We ran r2SCAN+rVV10 on rock-salt TiN and found that its density of states within about 0.2 eV of the Fermi level is 0.406 states/eV per atom and its mean Fermi velocity is 7.328 10⁵ m/s. We ran DFT (PBE) on B2 CuTi [Pm3̄m] and found that its density of states within about 0.2 eV of the Fermi level is 0.778 states/eV per atom, its mean Fermi velocity is 3.088 10⁵ m/s, its spin polarisation near the Fermi level is -2.83 % and its largest spin moment on one atom is 0.497 μB. When W3Ag [Cmmm] is calculated with r2SCAN+rVV10, the density of states within about 0.2 eV of the Fermi level is 0.578 states/eV per atom and the mean Fermi velocity is 5.529 10⁵ m/s. We ran PBE+D3(BJ) on PtVSe₄ [P2/m] and found that its density of states within about 0.2 eV of the Fermi level is 0.497 states/eV per atom, its spin polarisation near the Fermi level is 60.64 % and its largest spin moment on one atom is 1.241 μB.